{"formula": "WTeO6", "sg": "P4cc", "xc": "PW91", "calculated E_gap [eV]": 0.00}
{"formula": "orthorhombic RuNbO4", "sg": "Cmmm, #65", "case": "lattice fixed to that of VNbO4", "xc": "PBEsol", "density of states within about 0.2 eV of the Fermi energy [states/eV per atom]": 0.541, "spin polarisation near the Fermi level [%]": -33.46, "highest spin moment of any atom [Bohr magnetons]": 0.679}
{"formula": "TaNb3Bi4", "sg": "Pmm2", "xc": "PBEsol", "atomic volume [A^3/atom]": 22.5}
{"formula": "trigonal Ta3Mo2CrN6", "sg": "P3m1, #156", "case": "under biaxial strain of +1% in the (0001) plane", "xc": "LDA (VWN)", "density of states within about 0.4 eV of the Fermi energy [states/eV per atom]": 0.450}